amorphous 3:2:1 indium-gallium-zinc oxide, O atom (bonded to 2 In and 1 Ga; 3.00 Å from the defect) at an O vacancy holding two H (charge +2; as one H on metal and a hydroxyl; the missing O was bonded to 3 In and 1 Ga; nearest metals In at 2.1 Å, In at 2.2 Å, Ga at 2.4 Å, In at 2.4 Å and Ga at 3.7 Å); HSE06 on r2SCAN geometries (remark: such values missed their lab check; a learned potential made the glass); quadrupole coupling C_Q of ¹⁷O: 5.41 MHz
HI adsorbed on Ir(111) precovered with 7.8 Cl per nm², 1.03 nm² cell; r2SCAN+rVV10//rev-vdW-DF2 (remark: the same calculation in rev-vdW-DF2 missed its lab check on clean surfaces; the layer rearranges into a higher form than its reference, and a lower one may exist; the search may have missed a lower arrangement of the layer); adsorption energy (negative if bound): -0.51 eV
Sr adatom on free-standing 1H-WS2 monolayer with a WS_3 vacancy cut from the upper face, one W removed with three of its S neighbours, at the saddle point for penetration through the sheet; r2SCAN+rVV10; deformation energy of the sheet: 2.39 eV
amorphous 2:1:2 indium-gallium-zinc oxide, O atom (neighbours Ga at 1.85 Å (which has 4 O), Ga at 1.85 Å (4 O), In at 2.31 Å (5 O); 2.44 Å from the defect) at an O vacancy (charge 0; the missing O was bonded to 2 In and 2 Ga; nearest metals In at 1.9 Å, Ga at 2.1 Å, Ga at 2.2 Å, In at 2.4 Å and Zn at 2.9 Å); HSE06 ΔSCF on r2SCAN geometries (remark: not checked against measurements; a learned potential made the glass; it may ionize in a larger cell); core-level O 1s binding-energy shift (relative to its element's mean in the defect-free film): 0.22 eV
bare Cu2O(111), surface Cu atom (bonded to O, and to N of the adsorbate; 0.5 Å below the adsorbate-free surface's top heavy atom) beside intact adsorbed pyridine, coverage 0.81 per nm²; PBEsol ΔSCF on r2SCAN+rVV10 geometries (remark: its lab check passed, but had no case like this; another termination may be more stable; the surface is metastable, as it has a lower form; includes a rearrangement of the slab; its calibration, in a metal, may not carry over; less sure for a transition metal in a compound); core-level Cu 2p3/2 binding energy (from the vacuum level of the adsorbate-free surface, calibrated to one measured line): 937.92 eV
wurtzite AlN (space group P63mc), Be on Al's site next to Si on Al's site, charge +1, spin 1/2, about Cs symmetry, nucleus: Al with 4 N at 1.87 to 1.89 Å, 1.89 Å from the atom with the most spin; HSE06 hybrid DFT; quadrupole coupling eQVzz/h of ²⁷Al: 4.40 MHz; field-gradient asymmetry η: 0.03; net spin on the atom (in its Voronoi cell): 0.000 electrons; net s spin on the atom (in its PAW sphere): -0.003 electrons; net p spin on the atom (in its PAW sphere): -0.005 electrons; net d spin on the atom (in its PAW sphere): 0.004 electrons
gaseous Hf(NEt2)2, name: bis(diethylamido)hafnium; G0W0@ωB97X-D3(BJ)//ωB97X-D3(BJ) (remark: not checked against measurements); binding energy of occupied level 7 (counted from the highest, with levels of like energy grouped): 12.6 eV; binding energy of occupied level 8 (counted from the highest, with levels of like energy grouped): 13.0 eV; binding energy of occupied level 9 (counted from the highest, with levels of like energy grouped): 13.5 eV; binding energy of occupied level 10 (counted from the highest, with levels of like energy grouped): 14.0 eV; binding energy of occupied level 11 (counted from the highest, with levels of like energy grouped): 14.4 eV; binding energy of occupied level 12 (counted from the highest, with levels of like energy grouped): 15.9 eV
Ga2O3 with an amorphous structure, O atom (of a hydroxyl; neighbours Ga at 1.86 Å (which has 4 O), Ga at 1.95 Å (5 O); H at 1.009 Å; 1.01 Å from the defect) at an O vacancy holding two H (charge +2; as one H on metal and a hydroxyl; the missing O was bonded to 3 Ga; nearest metals Ga at 1.7 Å, Ga at 2.1 Å, Ga at 2.9 Å, Ga at 3.3 Å and Ga at 3.4 Å); r2SCAN meta-GGA (remark: not checked against measurements; a learned potential made the glass; without the cell's charged background, about 0.2 eV higher per unit of positive charge; with the core hole its sign may differ); initial-state O 1s binding-energy shift (relative to its element's mean in the defect-free film): 0.97 eV; initial-state O 1s binding-energy shift (relative to the same atom without the defect): 2.06 eV
Rh(CH2CHCH2)(CO)2* → Rh(CO)2* + CH2CHCH2* over RhAl(110) terminated by Al and Rh, H precoverage 7.9 nm⁻², supercell area of 1.01 nm²; harmonic transition-state theory on RPBE//rev-vdW-DF2 (remark: the surface itself rearranges; the layer rearranges into a higher form than its reference, and a lower one may exist; may be too fast, as any rise to the separated fragments isn't counted); log10 of the forward rate constant in s⁻¹ (200 °C): -5.0; log10 of the forward rate constant in s⁻¹ (300 °C): -1.8; log10 of the forward rate constant in s⁻¹ (400 °C): 0.5; log10 of the reaction probability per collision from the gas (300 °C, if the layer doesn't block it): -15.6
amorphous Si2N2O surface bearing 1.7 NH2 groups, 3.4 OH groups and 3.4 NH groups per square nanometer, etch step (*NH)(*O)SiF2 + HF(g) + H2O(g) → (*NH)SiF3 + *OH + H2O(g) (HF breaking the Si-O back bond, with H2O as the proton's relay; once the site has reacted with 1 HF), Si centre, initial d(Si–F) = 1.58, 1.60 Å, d(Si–O) = 1.62 Å, d(Si–N) = 1.68 Å, breaking the bond initially 1.62 Å long, 1.18 nm² cell; rev-vdW-DF2//r2SCAN+rVV10 (remark: not checked against measurements; a better way to the gas may need less; its edge-sharing tetrahedra may be unusually reactive; one patch of a glass that a learned potential made; one site of one small amorphous model; the surface is metastable, as it has a lower form); desorption energy of the gaseous product: 0.46 eV
reaction HCN* → CH* + N* on Al-terminated D023-ZrAl3(110); optB88-vdW//rev-vdW-DF2 (remark: the same calculation in rev-vdW-DF2 missed its lab check); activation barrier from the adsorbed reactant: 0.53 eV; energy of the transition state relative to the gas-phase reactant: -1.33 eV
bare GaN(10-10) surface, surface Ga atom (bonded to 4 N, and to Al of the adsorbate; 1.2 Å below the adsorbate-free surface's top heavy atom) beside intact adsorbed AlCl3, surface coverage 1.01 nm⁻²; r2SCAN ΔSCF on r2SCAN+rVV10 geometries (remark: its lab check passed, but had no case like this; its calibration, in a metal, may not carry over; at best metastable, as a reacted form is lower); core-level Ga 2p3/2 binding energy (from the vacuum level of the adsorbate-free surface, calibrated to one measured line): 1121.78 eV